gas-phase dissociative electron attachment e⁻ + TaO(OMe) → TaO + OCH3⁻ | B2GP-PLYP-D3(BJ)//ωB97X-D3(BJ) (remark: not checked against measurements) | 0 K thermochemical limit for the reaction: 3.12 eV
gas-phase ion-pair formation e⁻ + SeMeCl → SeCl⁻ + CH3⁺ + e⁻ | CCSD(T)//ωB97X-D3(BJ) (remark: not checked against measurements) | 0 K thermochemical limit for the reaction: 9.96 eV
gas-phase dissociative ionization e⁻ + HfF4(OMe2) → HfF4⁺ + Me2O + 2 e⁻ | B2GP-PLYP-D3(BJ)//ωB97X-D3(BJ) (remark: not checked against measurements) | 0 K thermochemical limit for the reaction: 15.23 eV
gas-phase dissociative ionization e⁻ + Cu(NMe2) → Cu + NMe2⁺ + 2 e⁻ | CCSD(T)//ωB97X-D3(BJ) (remark: not checked against measurements; a ground state's spin is unsure; the ion is taken intact, though it has a lower isomer) | 0 K thermochemical limit for the reaction: 11.04 eV
the gas-phase dissociative ionization e⁻ + AsFBr → AsBr + F⁺ + 2 e⁻ | B2GP-PLYP-D3(BJ)//ωB97X-D3(BJ) (remark: not checked against measurements) | 0 K thermochemical limit for the reaction: 21.64 eV
gas-phase dissociative ionization e⁻ + Al(NMe2)3 → Al(NMe2)2 + NMe2⁺ + 2 e⁻ | ωB97M-V//ωB97X-D3(BJ) (remark: not checked against measurements; a ground state's spin is unsure; the ion is taken intact, though it has a lower isomer) | 0 K thermochemical limit for the reaction: 12.90 eV
gas-phase dissociative electron attachment e⁻ + MoMeF → MoMe + F⁻ | ωB97M-V//ωB97X-D3(BJ) (remark: not checked against measurements) | 0 K thermochemical limit for the reaction: 1.89 eV
gas-phase dissociative electron attachment e⁻ + HfCpMe2 → HfCpMe⁻ + CH3 | PBE0-D3(BJ)//ωB97X-D3(BJ) (remark: not checked against measurements) | 0 K thermochemical limit for the reaction: 2.71 eV
gas-phase dissociative electron attachment e⁻ + TiCl3(OEt) → TiCl2(OEt) + Cl⁻ | B2GP-PLYP-D3(BJ)//ωB97X-D3(BJ) (remark: not checked against measurements) | 0 K thermochemical limit for the reaction: 0.65 eV
gas-phase ion-pair dissociation e⁻ + CHFClI → CHFI⁺ + Cl⁻ + e⁻ | ωB97M-V//ωB97X-D3(BJ) (remark: not checked against measurements) | 0 K thermochemical limit for the reaction: 7.93 eV
gas-phase dissociative ionization e⁻ + AlCl3(NMe3) → AlCl3 + NMe3⁺ + 2 e⁻ | ωB97M-V//ωB97X-D3(BJ) (remark: not checked against measurements) | 0 K thermochemical limit for the reaction: 9.61 eV
the gas-phase dissociative ionization e⁻ + Te(OH)(OiPr) → Te(OiPr) + OH⁺ + 2 e⁻ | ωB97M-V//ωB97X-D3(BJ) (remark: not checked against measurements) | 0 K thermochemical limit for the reaction: 15.80 eV
gas-phase electron–MoH2Cl2 collision process yielding the MoHCl2⁺ fragment ion, a neutral H atom and 2 free electrons | r2SCAN-D4//ωB97X-D3(BJ) (remark: not checked against measurements) | 0 K thermochemical limit for the reaction: 11.21 eV
gas-phase dissociative electron attachment e⁻ + TiCl(NMe2) → Ti(NMe2) + Cl⁻ | PBE0-D3(BJ)//ωB97X-D3(BJ) (remark: not checked against measurements; a ground state's spin is unsure) | 0 K thermochemical limit for the reaction: 1.55 eV
gas-phase dissociative electron attachment e⁻ + GaCl2(OMe) → GaCl(OMe) + Cl⁻ | ωB97M-V//ωB97X-D3(BJ) (remark: not checked against measurements) | 0 K thermochemical limit for the reaction: 0.61 eV
F⁻ production by DEA to gas-phase BF2(OH) with BF(OH) as the neutral fragment | ωB97M-V//ωB97X-D3(BJ) (remark: not checked against measurements) | 0 K thermochemical limit for the reaction: 3.95 eV
gas-phase ion-pair formation e⁻ + CH2(SiMe3)2 → (CH3)3SiCHSi(CH3)3⁺ (rearranged) + H⁻ + e⁻, parent molecule: bis(trimethylsilyl)methane | B2GP-PLYP-D3(BJ)//ωB97X-D3(BJ) (remark: not checked against measurements) | 0 K thermochemical limit for the reaction: 9.67 eV
gas-phase ion-pair formation e⁻ + BCl2(StBu) → BCl2⁻ + StBu⁺ (rearranged) + e⁻ | PBE0-D3(BJ)//ωB97X-D3(BJ) (remark: not checked against measurements) | 0 K thermochemical limit for the reaction: 9.46 eV
the gas-phase dissociative ionization e⁻ + IrF3Cl → IrF2Cl⁺ + F + 2 e⁻ | B2GP-PLYP-D3(BJ)//ωB97X-D3(BJ) (remark: not checked against measurements; a ground state's spin is unsure) | 0 K thermochemical limit for the reaction: 13.74 eV
gas-phase electron–MnH2 collision process yielding the MnH⁺ fragment ion, a neutral H atom and 2 free electrons | B2GP-PLYP-D3(BJ)//ωB97X-D3(BJ) (remark: not checked against measurements) | 0 K thermochemical limit for the reaction: 9.90 eV
gas-phase electron-impact dissociative ionization GaH2(NH3) + e⁻ → NH3⁺ + GaH2 + 2e⁻ | r2SCAN-D4//ωB97X-D3(BJ) (remark: not checked against measurements) | 0 K thermochemical limit for the reaction: 10.69 eV
gas-phase ion-pair dissociation e⁻ + ZnCl(OH) → Zn(OH)⁺ + Cl⁻ + e⁻ | r2SCAN-D4//ωB97X-D3(BJ) (remark: not checked against measurements) | 0 K thermochemical limit for the reaction: 9.74 eV
gas-phase dissociative ionization e⁻ + In(hmds) → In⁺ + hmds + 2 e⁻, hmds: bis(trimethylsilyl)amido | B2GP-PLYP-D3(BJ)//ωB97X-D3(BJ) (remark: not checked against measurements) | 0 K thermochemical limit for the reaction: 9.46 eV
dissociative (e,2e) reaction of gas-phase LaOF leading to neutral LaF and the O⁺ ion | ωB97M-V//ωB97X-D3(BJ) (remark: not checked against measurements; spin-contaminated) | 0 K thermochemical limit for the reaction: 21.05 eV